First-principles data

CeCoSb2 (P4/nmm), -1.6% biaxial strain in the (110) plane
functional: PET-OMat-S (machine-learned potential)
strain-induced change in total energy: 6.080 meV/atom
direction-averaged in-plane stress σip (positive for tension): -2.733 GPa

C6H6S4 (P21)
functional: LDA
electron band mass: 1.86 m_e